Computed values

DFT-r2SCAN run on Li₃NbS₄ (P4̄3m) finished: calculated Kane energy at the minimum direct band gap = 0.00 eV
DFT-r2SCAN run on orthorhombic KCdF₃ finished: calculated Kane energy at the minimum direct band gap = 0.00 eV
DFT-r2SCAN run on cubic CdO₂ (Pa3̄) finished: calculated Kane energy at the minimum direct band gap = 0.00 eV
DFT-r2SCAN run on K2NiP2 (Cmcm) finished: calculated Kane energy at the minimum direct band gap = 0.00 eV, calculated absorption onset relative to the band gap = 0.33 eV
r2SCAN+rVV10 run on ordered In₀.₂₅Al₀.₇₅Se (R3m) finished: calculated Kane energy at the minimum direct band gap = 0.23 eV
DFT-r2SCAN run on Rb₄HgAs₂ (R3̄m) finished: calculated Kane energy at the minimum direct band gap = 0.00 eV
DFT-r2SCAN run on BaCuInS3 (Cmcm) finished: calculated Kane energy at the minimum direct band gap = 0.24 eV
DFT-r2SCAN run on Mg₂FeH₆ (Fm3̄m) finished: calculated Kane energy at the minimum direct band gap = 0.00 eV, calculated absorption onset relative to the band gap = 0.99 eV